First-principles data

Q: What does HISS give for PdAgSn4 in P4/mmm?
A: The calculated Eg is 0.00 eV.

Task: estimate the EAM (force field) result for Co2Pt2Ni5 in C2/m.
Answer: lowest zone-centre optic mode frequency (negative when imaginary) 96.82 cm⁻¹

Q: What does mBEEF give for Ba2PdSe in R-3m (remark: doubtful: it includes the strain energy of another functional's geometry)?
A: The E_f is -1.40 eV atom⁻¹.

Q: What does EV93 give for the neutral point defect V_S (site 1 of 4) in TiPtS4 in P-3m1 (36 atoms per supercell)?
A: The calculated largest energy gap near the Fermi level is 0.305 eV and the calculated E_LUMO − E_HOMO is 0.000 eV.

Task: estimate the MS-PBEl result for NbTi2Te6 in C2/m (remark: doubtful: it includes the strain energy of another functional's geometry).
Answer: E_f -0.62 eV atom⁻¹

Task: estimate the r2SCAN result for the neutral point defect V_Co (site 1 of 4) in Hf2Co12P7 in P-6 (42 atoms per supercell).
Answer: DOS near EF (about ±0.4 eV) 0.456 states/eV per atom, spin polarization around the Fermi energy 7.72 %, net magnetic moment of the simulation cell (spin only) 12.71 μ_B and maximum local spin moment 1.300 μ_B

Task: estimate the HISS+SOC result for HfNbO4 in P-421m (remark: doubtful: the run may have ended in a false, metastable or unconverged electronic or spin state).
Answer: DOS near EF (about ±0.4 eV) 0.231 states/eV per atom

Q: What does HSE06 give for the (110) surface of Hf2PdCu in P4/mmm (9.2 Å film) (remark: doubtful: it includes the strain energy of another functional's geometry)?
A: The surface energy per unit area is 1.74 J/m2.

Experimentally, CuInS2 (I-42d) has an ionisation energy of 5.05 eV.
Task: estimate the r2SCAN result for the (11-20) surface of CuInS2 in R3m (7.8 Å film).
Answer: ionization potential (IP) 4.93 eV

Q: What does HSE06 give for the point defect Sc_Nb (site 3 of 3) in Nb3WS8 in Cm (1-in-12 replacement)?
A: The DOS near EF (about ±0.4 eV) is 0.371 states/eV per atom.

Q: What does HSE06 give for a (110) slab of RaSrCdSb2 in Cmc21 (slab thickness = 9.4 Å)?
A: The mean distance to the closest neighbouring atom is 3.049 Å, the distance between the top and bottom atomic planes of the slab is 8.723 Å and the shortest interatomic distance is 2.801 Å.

Q: What does r2SCAN give for FePd8CuNi in Cm?
A: The spin polarization around the Fermi energy is -44.65 %, the maximum local spin moment is 3.609 μ_B and the E_mix (ref. FePd8Cu2 and FePd8Ni2, both C2/m) is 1.722 meV/atom.